First-principles data

Task: estimate the PBE result for rhombohedral AgNaSn2Te3 (R3m).
Answer: magnetic moment 0.00 μ_B/atom

Task: estimate the r²SCAN result for orthorhombic AgCsS3Zr (Cmcm).
Answer: magnetic moment 0.00 μ_B/atom

Task: estimate the r²SCAN result for tetragonal OsSbTi6 (P4/mmm).
Answer: magnetic moment 0.62 μ_B/atom

Task: estimate the optB86b-vdW result for In2TeSeCl2 (Cm).
Answer: magnetic moment 0.00 μ_B/atom